DFT results

Q: What does r²SCAN+rVV10 give for the (02-21) facet of SnInGeAs (R3m)?
A: The specific surface energy is 0.90 J m⁻².